Computed values

compound & symmetry & system & method & remark & mass-weighted atomic displacement between the relaxed 0 and -1 charge states [amu^½ Å] & ΔR_max between charge states 0 and -1 [Å] \\
\hline
cubic C & Fd-3m & palladium on a lattice site (Pd_C), total spin moment of 2 μB in the 0 charge state and 3 μB in the -1 charge state & DFT (r2SCAN) & the spin is unsure & 1.01 & 0.10 \\